First-principles data

[DFT-HSE06] ordered Sr0.5Ca0.5Mg2Sb2 in P2/m: computed band gap = 1.4 eV
[r2SCAN0] ScLa2InO6 in R3: computed band gap = 6.7 eV
[DFT-r2SCAN] Ti2PdZn in P4/mmm, -2% biaxial strain in the (001) plane: computed band gap = 0.0 eV
[DFT-HSE06] Ga6PAs2Sb3 in Pm, +1.5% uniaxial deformation along [001] (remark: doubtful: the step to a band edge, which was taken from another method's bands, may not hold here): computed band gap = 0.2 eV
[rSCAN] NiSnO2Cl2, sheet, +0.75% uniaxial strain along a shortest lattice vector: computed band gap = 0.6 eV
[DFT-r2SCAN] half-Heusler TiPtSn in F-43m: computed band gap = 1.0 eV
[HSE06@PBE] cubic CsPbBr3 in Pm-3m, +1.5% biaxial strain in the (001) plane: computed band gap = 2.0 eV
[DFT-PBE] In4Al2P5As in Pm, on the lattice of In4Ga2P5As: computed band gap = 0.8 eV